First-principles data

With r²SCAN+rVV10, we obtain for a 3-layer stack of MoSi2N4 in AbBcBbA CaAbAaC AbBcBbA stacking (anion positions in capital letters, lowest atomic plane first) a perpendicular separation of neighbouring atomic planes across the gap between layers 1 and 2 from the bottom of 2.993 Å and a perpendicular separation of neighbouring atomic planes across the gap between layers 2 and 3 from the bottom of 2.993 Å.
Calculations on few-layer MoSe2 (N = 4) with AbA BaB AbA BaB stacking order (anion positions in capital letters, lowest atomic plane first) with DFT-LDA (remark: not checked against measurements) yield a perpendicular separation of neighbouring atomic planes across the gap between layers 1 and 2 from the bottom of 3.049 Å, a perpendicular separation of neighbouring atomic planes across the gap between layers 2 and 3 from the bottom of 3.055 Å and a perpendicular separation of neighbouring atomic planes across the gap between layers 3 and 4 from the bottom of 3.049 Å.
Calculations on 4-layer WS2 with AbA BcB CaC BcB stacking (anion positions in capital letters, lowest atomic plane first) with DFT-LDA (remark: not checked against measurements) yield a perpendicular separation of neighbouring atomic planes across the gap between layers 1 and 2 from the bottom of 2.936 Å, a perpendicular separation of neighbouring atomic planes across the gap between layers 2 and 3 from the bottom of 2.940 Å and a perpendicular separation of neighbouring atomic planes across the gap between layers 3 and 4 from the bottom of 2.936 Å.
With optB86b-vdW, we obtain for a stack of α-In2Se3-type In2S3 (fourfold side down), α-In2Se3-type In2S3 (fourfold side up) and α-In2Se3-type In2S3 (fourfold side down) (bottom to top) in AbBcA BaCcB CaAbC stacking (anion positions in capital letters, lowest atomic plane first) (remark: not checked against measurements) a perpendicular separation of neighbouring atomic planes across the gap between layers 1 and 2 from the bottom of 2.893 Å and a perpendicular separation of neighbouring atomic planes across the gap between layers 2 and 3 from the bottom of 2.953 Å.
With DFT-LDA, we obtain for a stack of MoS2, WS2 and WS2 (bottom to top) in AbA CaC AcA stacking (sites lettered from the bottom, anions in capitals, strained to a common lattice) (remark: not checked against measurements) a perpendicular separation of neighbouring atomic planes across the gap between layers 1 and 2 from the bottom of 2.912 Å and a perpendicular separation of neighbouring atomic planes across the gap between layers 2 and 3 from the bottom of 2.948 Å.
Calculations on a 5-layer stack of WSe2 in AbA CaC AbA BaB AcA stacking (anion positions in capital letters, lowest atomic plane first) with r²SCAN+rVV10 yield a perpendicular separation of neighbouring atomic planes across the gap between layers 1 and 2 from the bottom of 3.279 Å, a perpendicular separation of neighbouring atomic planes across the gap between layers 2 and 3 from the bottom of 3.271 Å, a perpendicular separation of neighbouring atomic planes across the gap between layers 3 and 4 from the bottom of 3.258 Å and a perpendicular separation of neighbouring atomic planes across the gap between layers 4 and 5 from the bottom of 3.279 Å.
Calculations on multilayer MoS2 (layers: 5, stacking: AbA BcB AbA BaB AbA) (anion positions in capital letters, lowest atomic plane first) with rev-vdW-DF2 (remark: not checked against measurements) yield a perpendicular separation of neighbouring atomic planes across the gap between layers 1 and 2 from the bottom of 3.017 Å, a perpendicular separation of neighbouring atomic planes across the gap between layers 2 and 3 from the bottom of 3.017 Å, a perpendicular separation of neighbouring atomic planes across the gap between layers 3 and 4 from the bottom of 3.041 Å and a perpendicular separation of neighbouring atomic planes across the gap between layers 4 and 5 from the bottom of 3.042 Å.
With rev-vdW-DF2, we obtain for a 4-layer stack of H-MoTe2 in AbA BcB CaC AcA stacking (sites lettered from the bottom, anions in capitals) (remark: not checked against measurements) a perpendicular separation of neighbouring atomic planes across the gap between layers 1 and 2 from the bottom of 3.439 Å, a perpendicular separation of neighbouring atomic planes across the gap between layers 2 and 3 from the bottom of 3.442 Å and a perpendicular separation of neighbouring atomic planes across the gap between layers 3 and 4 from the bottom of 3.400 Å.
Calculations on a MoSe2(bottom)/WSe2(middle)/MoSe2(top) trilayer in AbA CaC AcA registry (stacking order: bottom → top, anions: uppercase, in-plane lattices: strained to match) with optB86b-vdW (remark: not checked against measurements) yield a perpendicular separation of neighbouring atomic planes across the gap between layers 1 and 2 from the bottom of 3.179 Å and a perpendicular separation of neighbouring atomic planes across the gap between layers 2 and 3 from the bottom of 3.179 Å.
With optB86b-vdW, we obtain for a 5-layer stack of GaSe in AbbA BccB CaaC AbbA BccB stacking (sites lettered from the bottom, anions in capitals) (remark: not checked against measurements) a perpendicular separation of neighbouring atomic planes across the gap between layers 1 and 2 from the bottom of 3.213 Å, a perpendicular separation of neighbouring atomic planes across the gap between layers 2 and 3 from the bottom of 3.206 Å, a perpendicular separation of neighbouring atomic planes across the gap between layers 3 and 4 from the bottom of 3.205 Å and a perpendicular separation of neighbouring atomic planes across the gap between layers 4 and 5 from the bottom of 3.213 Å.
With rev-vdW-DF2, we obtain for a 4-layer stack of BN in Ab Bc Ca Ab stacking (anion positions in capital letters, lowest atomic plane first) (remark: not checked against measurements) a perpendicular separation of neighbouring atomic planes across the gap between layers 1 and 2 from the bottom of 3.273 Å, a perpendicular separation of neighbouring atomic planes across the gap between layers 2 and 3 from the bottom of 3.262 Å and a perpendicular separation of neighbouring atomic planes across the gap between layers 3 and 4 from the bottom of 3.273 Å.
With rev-vdW-DF2, we obtain for a stack of α-In2Se3 (fourfold side down), α-In2Se3 (fourfold side up) and α-In2Se3 (fourfold side down) (bottom to top) in AbBcA CaBbC AbBcA stacking (anion positions in capital letters, lowest atomic plane first) (remark: not checked against measurements) a perpendicular separation of neighbouring atomic planes across the gap between layers 1 and 2 from the bottom of 3.010 Å and a perpendicular separation of neighbouring atomic planes across the gap between layers 2 and 3 from the bottom of 2.955 Å.